1. ScInO3 (11-20) [R3c, rhombohedral], 10.8 Å film: LDA ionization potential 6.95 eV
2. cubic SrF2 (111), 6.6 Å film: r2SCAN electron affinity 0.90 eV
3. MnFe2Ni3 [Pmmm, orthorhombic]: PBEsol net spin moment 1.47 μ_B/atom
4. MgCdAl2Ga2O8 [Imm2, orthorhombic]: PBEsol me* 0.29 m_0